Y₆SiP₂Te₃ (C2/m)
functional: r2SCAN+rVV10
bulk modulus K: 75 GPa